Calculated properties

With r2SCAN+rVV10, we obtain for monoclinic MoO₂(101̄)/antifluorite Na₂Te(110), coincidence cell 2 (remark: this method failed a lab check: work of separation) an ideal work of separation of 0.586 J m-2.
Calculations on cubic ZnSe₂(110)/hexagonal MoTe₂(0001) with r2SCAN+rVV10 yield an ideal work of separation of 0.313 J m-2, a d_min (film–substrate) of 3.03 Å and an interface dipole potential step ΔV of 0.337 eV.
Calculations on cubic LaS(100)/cubic HfN(100) with r2SCAN+rVV10 yield an ideal work of separation of 1.00 J m-2, a d_min (film–substrate) of 2.76 Å and a work function difference (film minus the substrate) of -0.0815 eV.
Calculations on hexagonal Mg(0001)/tetragonal MoO₂(101) with r2SCAN+rVV10 yield an ideal work of separation of 1.73 J m-2 and a d_min (film–substrate) of 1.96 Å.
Calculations on P42/mnm IrO2(100) on P21/c Ca3WO6(010) with r2SCAN+rVV10 (remark: this method failed a lab check: work of separation) yield an ideal work of separation of 2.88 J m-2.
Calculations on P63mc InN(0001)A on R-3m Bi2Se3(0001) with r2SCAN+rVV10 yield an ideal work of separation of 0.960 J m-2, a d_min (film–substrate) of 1.84 Å and an interface dipole potential step ΔV of -0.613 eV.
Calculations on P-6m2 WC(10-11) on P63/mmc PtSn(10-10) with r2SCAN+rVV10 yield an ideal work of separation of 2.33 J m-2, a d_min (film–substrate) of 2.25 Å and a work function difference (film minus the substrate) of -0.289 eV.
With r2SCAN+rVV10, we obtain for cubic Cu₃Au(100)/cubic LaS(100) an ideal work of separation of 1.74 J m-2, a d_min (film–substrate) of 2.89 Å and a work function difference (film minus the substrate) of 2.83 eV.
With r2SCAN+rVV10, we obtain for Pm-3m SrHg(100) on Fm-3m TiN(100) an ideal work of separation of 0.969 J m-2, a d_min (film–substrate) of 2.48 Å and a work function difference (film minus the substrate) of 1.10 eV.
With r2SCAN+rVV10, we obtain for TiO₂(101) [I4₁/amd]/PuBr3-type DyCl₃(021) an ideal work of separation of 0.604 J m-2, a d_min (film–substrate) of 2.17 Å and an interface dipole potential step ΔV of -0.197 eV.
With r2SCAN+rVV10, we obtain for trigonal PtSe₂(0001)/rock-salt NaH(100) (remark: this method failed a lab check: work of separation) an ideal work of separation of 0.298 J m-2.
Calculations on rutile RuO₂(100)/A15 Nb₃Au(110) with r2SCAN+rVV10 yield an ideal work of separation of 5.47 J m-2, a d_min (film–substrate) of 2.01 Å and a work function difference (film minus the substrate) of 1.67 eV.